zero-bias junction of w-Al<sub>0.67</sub>Sc<sub>0.33</sub>N(0001) with Ta-terminated TaN(111) on both sides, 8 cation planes thick, ordered alloy with zigzag chains of the rarer cation, rock-salt TaN strained to fit the film, abrupt single-domain model, polarized from bottom to top, with one N vacancy in the outermost layer at the top interface, one per 55 Å², neutral cell, planes counted from the interface that the polarization points away from
functional: r2SCAN+rVV10
remark: not checked against measurements; the electrode is strained by up to 5.4%; an electrode reconstructed
out-of-plane polar off-centering of cations relative to anions in cation plane 1: 0.45 angstrom
out-of-plane polar off-centering of cations relative to anions in cation plane 2: 0.48 angstrom
out-of-plane polar off-centering of cations relative to anions in cation plane 3: 0.48 angstrom
out-of-plane polar off-centering of cations relative to anions in cation plane 4: 0.48 angstrom
out-of-plane polar off-centering of cations relative to anions in cation plane 5: 0.47 angstrom
out-of-plane polar off-centering of cations relative to anions in cation plane 6: 0.48 angstrom

wurtzite Al<sub>0.67</sub>Sc<sub>0.33</sub>N(0001) thin-film capacitor with its top and bottom Pt(111) electrodes shorted together, 8 cation planes thick, ordered alloy with zigzag chains of the rarer cation, fcc Pt strained to fit the film, abrupt single-domain model, with Nb in place of the metal of the electrode's first plane at its top interface, polarized toward the top interface, planes counted from the interface that the polarization points away from
functional: r2SCAN+rVV10
remark: not checked against measurements; an electrode reconstructed
out-of-plane polar off-centering of cations relative to anions in cation plane 1: 0.43 angstrom
out-of-plane polar off-centering of cations relative to anions in cation plane 2: 0.50 angstrom
out-of-plane polar off-centering of cations relative to anions in cation plane 3: 0.50 angstrom
out-of-plane polar off-centering of cations relative to anions in cation plane 4: 0.50 angstrom
out-of-plane polar off-centering of cations relative to anions in cation plane 5: 0.50 angstrom
out-of-plane polar off-centering of cations relative to anions in cation plane 6: 0.50 angstrom

wurtzite Al<sub>0.86</sub>B<sub>0.14</sub>N(0001) thin-film capacitor with its top and bottom W(111) electrodes shorted together, 8 cation planes thick, ordered alloy with zigzag chains of the rarer cation, bcc W strained to fit the film, abrupt single-domain model, planes counted from the interface that the polarization points away from
functional: r2SCAN+rVV10
remark: not checked against measurements
out-of-plane polar off-centering of cations relative to anions in cation plane 1: 0.52 angstrom
out-of-plane polar off-centering of cations relative to anions in cation plane 2: 0.55 angstrom
out-of-plane polar off-centering of cations relative to anions in cation plane 3: 0.55 angstrom
out-of-plane polar off-centering of cations relative to anions in cation plane 4: 0.55 angstrom
out-of-plane polar off-centering of cations relative to anions in cation plane 5: 0.55 angstrom
out-of-plane polar off-centering of cations relative to anions in cation plane 6: 0.55 angstrom